Simulation summary

| Compound | System | Method | Remark | Result |
|---|---|---|---|---|
| step Ti(CH$_3$)$_2$* + H* → Ti(CH$_3$)* + CH$_4$* on Al$_3$Ti(110) with Al termination | - | harmonic transition-state theory on r2SCAN+rVV10//rev-vdW-DF2 | the same calculation in rev-vdW-DF2 missed its lab check on barriers; the saddle is only one stage's, and another may be higher; DFT didn't follow the whole path | lg(k$_{rev}$/s⁻¹) at 300 °C, site-normalised, unit coverages 5.3 |
| surface reaction CH$_3$OH(ads) → CH$_2$OH(ads) + H(ads) on the Mo/N-terminated (001) plane of β-Mo$_2$N | - | harmonic transition-state theory on r2SCAN+rVV10//rev-vdW-DF2 | the same calculation in rev-vdW-DF2 missed its lab check on barriers; the program warned about an electronic state | lg(k$_{rev}$/s⁻¹) at 300 °C, site-normalised, unit coverages 3.3 |
| the reaction SiH2F2* → SiHF2* + H* on Rh(111) | - | harmonic transition-state theory on r2SCAN+rVV10//rev-vdW-DF2 | the same calculation in rev-vdW-DF2 missed its lab check on barriers; it probably has a faster way to split; no saddle was found on the path; the slab's lower magnetic state isn't used; a reactant or product has no intact minimum | lg(k$_{rev}$/s⁻¹) at 300 °C, site-normalised, unit coverages -0.9 |
| the reaction CHCC* → CH* + C2* on Si-terminated CoSi2(111) precovered with 16.1 Si per nm² | 1.12 nm² cell | harmonic transition-state theory on RPBE//rev-vdW-DF2 | the barrier may be too high, as the path starts above the reactants' lowest state; the surface itself rearranges; the products may have a lower form, or attract | lg(k$_{rev}$/s⁻¹) at 300 °C, site-normalised, unit coverages 4.5 |
| dissociation of adsorbed HF into F* and H* on Ir(211) at a F precoverage of 14.6 nm⁻² | in-plane cell area 1.09 nm² | harmonic transition-state theory on optB88-vdW//rev-vdW-DF2 | the same calculation in rev-vdW-DF2 missed its lab check on clean surfaces' barriers; the layer rearranges into a higher form than its reference, and a lower one may exist; the layer has a lower arrangement that the search missed; only an estimate, as no saddle converged | lg(k$_{rev}$/s⁻¹) at 300 °C, site-normalised, unit coverages 8.9 |
| the reaction Zn(C2H5)F* → Zn(C2H5)* + F* on Mo(110) | - | harmonic transition-state theory on RPBE//rev-vdW-DF2 | no saddle, as the path falls straight to the products | lg(k$_{rev}$/s⁻¹) at 300 °C, site-normalised, unit coverages 4.2; log10 of the reactive uptake coefficient per gas-surface collision at T = 300 °C -0.1 |
| decomposition of chemisorbed or physisorbed AlClI to surface-bound AlCl and I on Al/Rh-terminated RhAl(110) | - | harmonic transition-state theory on optB88-vdW//rev-vdW-DF2 | the same calculation in rev-vdW-DF2 missed its lab check on barriers; DFT didn't follow the whole path | lg(k$_{rev}$/s⁻¹) at 300 °C, site-normalised, unit coverages 6.8 |
| CH$_2$(ads) → CH(ads) + H(ads) on Si-terminated PtSi(011) (axes b < a < c) | - | harmonic transition-state theory on r2SCAN+rVV10//rev-vdW-DF2 | the same calculation in rev-vdW-DF2 missed its lab check on barriers; the surface itself rearranges | lg(k$_{rev}$/s⁻¹) at 300 °C, site-normalised, unit coverages 0.3 |